With PBEsol, we obtain for VLaLiAs<sub>2</sub> (No. 47) ((100) in-plane biaxial strain of +3.6%) a density of electronic states g(E) within roughly 0.2 eV on either side of the Fermi level of 0.696 states/eV per atom, a spin polarization near the Fermi level of 28.61 %, a largest atomic spin magnetic moment of 1.791 μ_B and a ⟨σ<sub>∥</sub>⟩ (tension positive) of 3.641 GPa.
Calculations on NbTa<sub>2</sub>C<sub>3</sub> (No. 139) with PBEsol yield a density of electronic states g(E) within roughly 0.2 eV on either side of the Fermi level of 0.280 states/eV per atom, a G<sub>VRH</sub> of 217.4 GPa, a VRH-averaged elastic modulus E of 536.7 GPa, a C<sub>11</sub> of 622.6 GPa, a C<sub>12</sub> of 277.3 GPa and a C<sub>13</sub> of 121.4 GPa.
Calculations on MoC<sub>2</sub> (No. 180) with r2SCAN yield a density of electronic states g(E) within roughly 0.2 eV on either side of the Fermi level of 0.358 states/eV per atom.
Calculations on Ru<sub>2</sub>BiRbO<sub>6</sub> (No. 123) with revPBE yield a density of electronic states g(E) within roughly 0.2 eV on either side of the Fermi level of 0.472 states/eV per atom.
Calculations on AuTe2Cl (Cmcm) with r2SCAN+D3(BJ) (remark: doubtful) yield a density of electronic states g(E) within roughly 0.2 eV on either side of the Fermi level of 0.072 states/eV per atom.
Calculations on Sn<sub>2</sub>Rb<sub>2</sub>O<sub>5</sub> (No. 123) (ε_[100] = +2.4%, uniaxial) with LAK yield a density of electronic states g(E) within roughly 0.2 eV on either side of the Fermi level of 0.048 states/eV per atom.
With SCAN, we obtain for ScPb2PTe6 (Fm-3m) a density of electronic states g(E) within roughly 0.2 eV on either side of the Fermi level of 0.430 states/eV per atom.
Calculations on GeTiCSn (No. 156) (lattice fixed to that of GeSiCSn) with PBEsol (remark: doubtful) yield a density of electronic states g(E) within roughly 0.2 eV on either side of the Fermi level of 0.361 states/eV per atom.
Calculations on CdCoSi<sub>2</sub>As<sub>2</sub> (No. 160) with r2SCAN yield a density of electronic states g(E) within roughly 0.2 eV on either side of the Fermi level of 0.520 states/eV per atom.
With PBE, we obtain for CrHfN<sub>2</sub> (No. 187) (lattice fixed to that of HfTiN<sub>2</sub>) a density of electronic states g(E) within roughly 0.2 eV on either side of the Fermi level of 0.494 states/eV per atom, a spin polarization near the Fermi level of 31.13 % and a largest atomic spin magnetic moment of 1.865 μ_B.
With r2SCAN, we obtain for CuTaBr<sub>2</sub>F (No. 47) (remark: doubtful: a missing or small moment may come from starting with too little spin, or none) a density of electronic states g(E) within roughly 0.2 eV on either side of the Fermi level of 0.520 states/eV per atom.
With PBEsol, we obtain for rock-salt scandium phosphide (at 8 GPa) a density of electronic states g(E) within roughly 0.2 eV on either side of the Fermi level of 0.133 states/eV per atom.
With r2SCAN, we obtain for Pt3CoB4 (Pm) a density of electronic states g(E) within roughly 0.2 eV on either side of the Fermi level of 0.223 states/eV per atom.
With WC, we obtain for Heusler AlCu<sub>2</sub>Zr (No. 225) a density of electronic states g(E) within roughly 0.2 eV on either side of the Fermi level of 0.317 states/eV per atom and a ⟨v<sub>F</sub>⟩ of 7.092 10⁵ m/s.
Calculations on MnIr2Au (Pmm2) with PBEsol (remark: not the ground state) yield a density of electronic states g(E) within roughly 0.2 eV on either side of the Fermi level of 0.971 states/eV per atom, a ⟨v<sub>F</sub>⟩ of 2.695 10⁵ m/s, a spin polarization near the Fermi level of 1.38 % and a largest atomic spin magnetic moment of 3.334 μ_B.
Calculations on RuNbLaKO<sub>6</sub> (No. 216) with r2SCAN yield a density of electronic states g(E) within roughly 0.2 eV on either side of the Fermi level of 0.269 states/eV per atom, a spin polarization near the Fermi level of -99.52 % and a largest atomic spin magnetic moment of 0.809 μ_B.
With r2SCAN, we obtain for NbTiC (No. 156) a density of electronic states g(E) within roughly 0.2 eV on either side of the Fermi level of 0.959 states/eV per atom and a ⟨v<sub>F</sub>⟩ of 2.662 10⁵ m/s.
Calculations on RuMo<sub>2</sub>N<sub>3</sub> (No. 187) with PBEsol yield a density of electronic states g(E) within roughly 0.2 eV on either side of the Fermi level of 0.531 states/eV per atom.
Calculations on Ge7C (Amm2) with PW91 yield a density of electronic states g(E) within roughly 0.2 eV on either side of the Fermi level of 0.141 states/eV per atom.
Calculations on RuNb (No. 166) with PBE yield a density of electronic states g(E) within roughly 0.2 eV on either side of the Fermi level of 1.250 states/eV per atom and a ⟨v<sub>F</sub>⟩ of 4.290 10⁵ m/s.
With SCAN, we obtain for niobium-tin (No. 223) (lattice fixed to that of Nb<sub>3</sub>Ge) a density of electronic states g(E) within roughly 0.2 eV on either side of the Fermi level of 1.279 states/eV per atom.
With PBEsol, we obtain for NiIr (R-3m) a density of electronic states g(E) within roughly 0.2 eV on either side of the Fermi level of 1.539 states/eV per atom and a ⟨v<sub>F</sub>⟩ of 3.437 10⁵ m/s.
With PBE, we obtain for TaSiCSn (No. 25) (at 20 GPa) a density of electronic states g(E) within roughly 0.2 eV on either side of the Fermi level of 0.429 states/eV per atom.
With LDA, we obtain for NbTaAsP (No. 44) (at 10 GPa) a density of electronic states g(E) within roughly 0.2 eV on either side of the Fermi level of 0.149 states/eV per atom.